At the HISS level, a sheet of VPt3S4Se4 (remark: doubtful) shows an ionisation energy of 6.52 eV.
According to DFT-r2SCAN, a (100) film of Fr4OCl2 (about 14 Å thick (on the ordered crystal's own axes)) has an ionisation energy of 2.06 eV.
At the DFT-r2SCAN level, the cubic PbPo(110) surface in Fm-3m (d_slab = 9.3 Å) shows an ionisation energy of 4.71 eV.
According to DFT-r2SCAN, phosphorus replacing silicon in a sheet of SiC (x_P = 4.17%) has an ionisation energy of 3.22 eV.
According to r2SCAN+D3(BJ), an ultrathin sheet of rhombohedral Sc2CF2 in R-3m (2 ML) has an ionisation energy of 5.05 eV.
According to DFT-PBEsol, the (010) surface of LaAuS2 in C2/m (4.6 Å film) has an ionisation energy of 5.56 eV.
At the DFT-HSE06 level, the (001) surface of Ba2PbF6 in Immm (12.8 Å film) shows an ionisation energy of 6.24 eV.
According to HISS, the (100) surface of Ga2BN2P in Imm2 (8.0 Å film) has an ionisation energy of 6.23 eV.
At the DFT (LDA) level, the monoclinic Ag2Ca3F8(100) surface in P2/m (d_slab = 13.3 Å) shows an ionisation energy of 6.04 eV.
At the DFT-HSE06 level, the hexagonal Na6AsBi(11-20) surface in P-6m2 (d_slab = 10.5 Å) shows an ionisation energy of 3.55 eV.
When HgS (phase not stated) is measured, the ionisation energy is 5.9 eV (photoelectric threshold). According to DFT-HSE06, the (001) surface of HgS in Pmmn (12.4 Å film) has an ionisation energy of 5.66 eV.
According to DFT-r2SCAN, the tetragonal SnMnTl2Te4(100) surface in I-42m (d_slab = 4.2 Å) (remark: not the ground state) has an ionisation energy of 5.15 eV.